First-principles data

[r2SCAN] NaH in Fm-3m: lattice constant a = 4.795 Å, density = 1.446 g/cm³, mean distance to the nearest neighbour = 2.398 Å, shortest distance between two atoms = 2.398 Å [measured: a = 4.88 Å (rock salt, X-ray diffraction), density = 1.36 g/cm³ (rock salt, X-ray density)]